Computed values

r2SCAN gives an O atom (bonded to 1 In, 2 Ga and 1 Zn; 3.20 Å from the defect) at an O vacancy holding one H (charge -1; as H on metal; the missing O was bonded to 1 In, 1 Ga and 2 Zn; nearest metals Zn at 1.9 Å, Zn at 2.1 Å, In at 2.7 Å, Ga at 2.7 Å and Zn at 3.1 Å) in InGaZnO4 in the amorphous state (remark: not checked against measurements; a learned potential made the glass; metals trap two of the electrons, and in HSE06 such forms are almost never as stable as charge +1; without the cell's charged background, about 0.2 eV higher per unit of positive charge; with the core hole its sign may differ) an initial-state O 1s binding-energy shift (relative to its element's mean in the defect-free film) of 0.86 eV and an initial-state O 1s binding-energy shift (relative to the same atom without the defect) of 0.46 eV.